Calculations on Mn on Ga's site next to a vacancy of Ga in wurtzite GaN (P63mc) (charge +2, spin 5/2, about Cs symmetry, nucleus: Ga with 4 N at 1.93 to 1.95 Å, 6.11 Å from the atom with the most spin, mean of 2 alike) with PBEsol on HSE06 geometries (remark: a state with opposed spins is lower; the ground state is unsure; not a gapped ground state in this method) yield a ⁶⁹Ga quadrupole coupling constant of 10.9 MHz and a net unpaired spin inside the atomic Voronoi polyhedron of -0.001 electrons.
Calculations on a defect pair of gallium-site calcium and the hydrogen interstitial in beta-gallium oxide (C2/m) (charge +1, spin 1/2, on the Ga site with 6 O at a mean 2.00 Å, about C1 symmetry, nucleus: Ga with 6 O at 1.94 to 2.07 Å, 2.07 Å from the atom with the most spin) with PBEsol on HSE06 geometries yield a ⁶⁹Ga quadrupole coupling constant of 11.1 MHz and a net unpaired spin inside the atomic Voronoi polyhedron of -0.004 electrons.